First-principles data

Hf2TaTiCr8 in P-4m2 by MS-B86bl → ΔHf 0.0 eV per atom
sudovikovite (platinum diselenide) by PET-OMAD-S (machine-learned potential) (remark: doubtful: it includes the strain energy of another functional's geometry) → ΔHf -0.4 eV per atom
Ti2PtSe6 (titanium platinum selenide) in C2/m, No. 12 by DFT (LDA) (remark: doubtful: it includes the strain energy of another functional's geometry) → ΔHf -0.8 eV per atom
NbWSe4 (niobium tungsten selenide) in Pm, No. 6 by DFT-r2SCAN (remark: doubtful: it includes the strain energy of another functional's geometry) → ΔHf -0.8 eV per atom
HgZr2Mo in P4/mmm by RPA@r²SCAN → ΔHf -0.2 eV per atom
Ta-Co-Ni compound TaCoNi2 in P4/mmm, No. 123 by RPA@PBEsol (remark: doubtful: it includes the strain energy of another functional's geometry) → ΔHf -0.3 eV per atom
ordered PbGe0.2Sn0.8 in R3m, No. 160 by LAK (remark: doubtful: it includes the strain energy of another functional's geometry) → ΔHf 0.1 eV per atom
ZrAuAl in Pnma by MS-B86bl (remark: doubtful: it includes the strain energy of another functional's geometry) → ΔHf -0.8 eV per atom